DFT results

With r2SCAN meta-GGA, we obtain for C on Si's site next to F on C's site in 4H-SiC (P63mc) (4H polytype, charge +2, Cs symmetry, local vibrational mode: the highest of 3, mostly of atoms other than the defect's C and F, in a phonon gap) (remark: its lab check passed, but had no case like this) a Δω$_{harm}$ (¹²C→¹³C at defect C) of -2.0 cm⁻¹ and a change in harmonic wavenumber when one carbon-12 atom 1.57 Å from the defect's carbon is replaced by carbon-13 of -7.5 cm⁻¹. With r2SCAN meta-GGA, we obtain for H$_\text{i}$-Y$_\text{Hf}$ in ferroelectric orthorhombic HfO$_{2}$ (charge 0, C1 symmetry, local vibrational mode: the highest of 2, mainly a stretch of O-H) a H→D isotope shift of the defect's harmonic vibrational frequency of -979.9 cm⁻¹, a harmonic isotopic frequency ratio ω_H/ω$_{D}$ (D substituted for the H atom of the defect) of 1.376 and a harmonic isotopic shift on replacing ¹⁶O with ¹⁸O at a site 0.97 Å from the defect's H of -11.1 cm⁻¹. With r2SCAN meta-GGA, we obtain for Ga on Ge's site next to interstitial Li in diamond-cubic Ge (Fd-3m) (at the measured lattice, charge 0, C3v symmetry, local vibrational mode: the 2nd highest of 2, 2-fold degenerate) a change in harmonic vibrational wavenumber on substituting ⁶Li for ⁷Li in the defect of 23.9 cm⁻¹. Calculations on H$_\text{i}$-Va$_\text{N}$ in AlN (charge -2, Cs symmetry, local vibrational mode: the 2nd highest of 3) with r2SCAN meta-GGA yield a H→D isotope shift of the defect's harmonic vibrational frequency of -392.0 cm⁻¹ and a harmonic isotopic frequency ratio ω_H/ω$_{D}$ (D substituted for the H atom of the defect) of 1.370.